DFT results

According to HSE06, tin interstitial migration in germanium (q = 0) (remark: The lowest form's or the saddle's largest moves, in the smaller cell and then in HSE06, add up to over 0.8 Å, so HSE06's value is less sure) has an energy barrier for three-dimensional migration of 1.04 eV.
According to r2SCAN, migration of the W_Rh–V_Rh pair in elemental rhodium has an energy barrier for three-dimensional migration of 2.27 eV, an energy of the highest saddle point for an impurity jump of 2.27 eV, a diffusional activation energy of 4.13 eV, a vacancy formation energy of 1.81 eV and a solute-vacancy binding energy (positive when binding is favorable) of -0.06 eV.
At the HSE06 level, hydrogen interstitial migration in rhombohedral lanthanum aluminium oxide (q = +1) (remark: this method missed its lab check) shows a migration barrier in all three dimensions of 0.21 eV.
According to HSE06, chromium interstitial migration in zinc-blende boron monoarsenide (q = +1, unpaired electrons: 5) (remark: this method missed its lab check) has a migration barrier in all three dimensions of 1.69 eV.